formula, symmetry, case, functional, remark, result
amorphous SiO2 surface with Si-CH3 species at an areal density of 4.1 nm⁻², -, "O atom (in a molecule with no bond to the surface; bonded to C and Si; one of 3 alike) of intact adsorbed (3-aminopropyl)triethoxysilane, coverage 0.69 per nm²", PBEsol ΔSCF on r²SCAN+rVV10 geometries, "not checked against measurements; one small patch, and a learned potential made the glass", core-level O 1s binding-energy shift (relative to O bonded to C and Si in gaseous APTES) -0.40 eV
amorphous In-Ga-Zn-O (In:Ga:Zn = 1:2:1), -, "O atom (of a hydroxyl; neighbours Ga at 1.88 Å (which has 4 O), In at 2.11 Å (4 O); H at 1.005 Å; 1.0 Å from the defect) at interstitial H (charge +1; as a hydroxyl; nearest metals Ga at 2.4 Å, Ga at 2.5 Å, In at 2.6 Å, Ga at 2.7 Å and In at 3.0 Å)", r²SCAN ΔSCF, "a learned potential made the glass; without the cell's charged background, about 0.2 eV higher per unit of positive charge", O 1s core-level binding energy shift relative to the O average in the defect-free film 1.53 eV
monoclinic HfO2, P21/c, "C on O's site next to Sr on Hf's site, charge +2, on the O site with 3 Hf at 2.04 to 2.14 Å, atom: O with 1 C at 1.30 Å, 2 Hf at 2.17 to 2.41 Å and 1 Sr at 2.36 Å, 1.3 Å from the defect", PBEsol ΔSCF on r²SCAN geometries, such values missed their lab check, oxygen 1s core-electron binding energy minus its value at the same site in the defect-free lattice 3.14 eV; O 1s binding energy minus its site-averaged value in the defect-free lattice 2.90 eV
amorphous Al2O3 on β-Ga2O3(-201), -, O atom (bonded to 2 Al at 1.83 to 1.85 Å and 1 Ga at 2.02 Å; 4.4 Å from the defect's centre; 1.0 Å into the amorphous Al2O3 from the interface) at an O vacancy (charge +2; 0.8 Å into the β-Ga2O3 from the interface) in a stack, HSE06 ΔSCF, atoms' shifts narrowly missed their lab check; one small model of the interface; the glass has partly ordered; includes a wider rearrangement of the stack; includes this model's interface dipole, core-level O 1s binding-energy shift relative to the mean line inside the β-Ga2O3 without the defect 0.95 eV
amorphous In-Ga-Zn-O (In:Ga:Zn = 1:1:4), -, "O atom (neighbours Zn at 1.94 Å (which has 4 O), Ga at 1.99 Å (4 O), Zn at 2.09 Å (4 O), In at 2.16 Å (5 O); 2.35 Å from the defect) at an O vacancy holding one H (charge +1; as H on metal; the missing O was bonded to 2 Ga and 2 Zn; nearest metals Ga at 1.8 Å, Ga at 1.9 Å, Zn at 2.5 Å, Zn at 2.7 Å and Zn at 3.3 Å)", r²SCAN ΔSCF, "not checked against measurements; a learned potential made the glass; includes a lasting rearrangement of the glass; without the cell's charged background, about 0.2 eV higher per unit of positive charge", O 1s core-level binding energy shift relative to the O average in the defect-free film 0.43 eV
amorphous In-Ga-Zn-O (In:Ga:Zn = 4:1:1), -, hydroxyl's O at an O vacancy holding two H (charge +2), r²SCAN ΔSCF, "a learned potential made the glass; without the cell's charged background, about 0.2 eV higher per unit of positive charge; some sites aren't minima in HSE06; some sites include a lasting rearrangement of the glass", O 1s BE shift vs. the defect-free film's O mean (average of 7 sites) 1.63 eV; XPS binding-energy shift of O 1s from the oxygen average in the defect-free film (lowest value among 7 sites) 1.24 eV; O 1s core-level binding energy shift relative to the O average in the defect-free film (maximum over 7 sites) 2.02 eV
(001)Si/SiO2 structure, -, O atom (bonded to 2 Si at 1.59 to 1.63 Å with an angle of 143°; 3.9 Å from the defect's centre; 0.2 Å into the Si from the interface) at C on Si's site with added H (charge -1; 3.8 Å into the Si from the interface) in a stack, r²SCAN ΔSCF on HSE06 geometries, atoms' shifts narrowly missed their lab check; one small model of the interface, O 1s core-level shift relative to the same atom in the defect-free structure -0.64 eV
Si0.75Ge0.25(110)/SiO2 heterostructure with the Si0.75Ge0.25 epitaxially strained to Si, -, O atom (bonded to 2 Si at 1.59 to 1.72 Å with an angle of 133°; 2.3 Å from the defect's centre; 1.2 Å into the amorphous SiO2 from the interface) at interstitial H (charge -1; 0.1 Å into the Si0.75Ge0.25 from the interface) in a stack, HSE06 ΔSCF, atoms' shifts narrowly missed their lab check; one small model of the interface, O 1s core-level shift relative to the same atom in the defect-free structure -1.31 eV
orthorhombic Hf0.5Zr0.5O2(100) on amorphous SiO2, -, "O atom (bonded to 1 Si at 1.64 Å, 1 Hf at 2.15 Å and 1 Zr at 2.21 Å; 3.0 Å from the defect's centre; 0.1 Å into the orthorhombic Hf0.5Zr0.5O2 from the interface) at an O vacancy with added F (charge +1; 0.7 Å into the orthorhombic Hf0.5Zr0.5O2 from the interface) in a stack", r²SCAN ΔSCF on HSE06 geometries, atoms' shifts narrowly missed their lab check; one small model of the interface; the alloy is an ordered stand-in, O 1s XPS shift relative to the mean line of pristine orthorhombic Hf0.5Zr0.5O2 0.84 eV
amorphous gallium zinc oxide with an atomic Ga:Zn ratio of 1:1, -, "O atom (of a hydroxyl; neighbours Zn at 1.94 Å (which has 4 O), Zn at 2.08 Å (4 O), Zn at 2.20 Å (4 O); H at 0.968 Å; 0.97 Å from the defect) at interstitial H (charge +1; as a hydroxyl; nearest metals Zn at 2.3 Å, Zn at 2.4 Å, Zn at 2.4 Å, Zn at 2.6 Å and Ga at 3.6 Å)", HSE06 ΔSCF on r²SCAN geometries, "a learned potential made the glass; without the cell's charged background, about 0.2 eV higher per unit of positive charge", O 1s core-level binding energy shift relative to the O average in the defect-free film 1.74 eV
amorphous gallium zinc oxide with an atomic Ga:Zn ratio of 1:2, -, "O atom (neighbours Zn at 1.89 Å (which has 2 O), Zn at 1.92 Å (4 O), Zn at 1.95 Å (4 O); 2.8 Å from the defect) at an O vacancy (charge 0; the missing O was bonded to 4 Zn; nearest metals Zn at 1.4 Å, Zn at 1.4 Å, Zn at 1.7 Å, Zn at 3.1 Å and Zn at 3.4 Å)", HSE06 ΔSCF on r²SCAN geometries, not checked against measurements; a learned potential made the glass, O 1s core-level binding energy shift relative to the O average in the defect-free film -0.95 eV
a-HfO2 on a-InGaZnO4, -, O atom (bonded to 1 Ga at 1.85 Å and 2 In at 2.12 to 2.20 Å; 4.6 Å from the defect's centre; 4.6 Å into the amorphous InGaZnO4 from the interface) at an O vacancy (charge 0; 0.9 Å into the amorphous InGaZnO4 from the interface) in a stack, r²SCAN ΔSCF on HSE06 geometries, atoms' shifts narrowly missed their lab check; one small model of the interface, O 1s binding energy shift relative to the average inside the defect-free amorphous InGaZnO4 -0.08 eV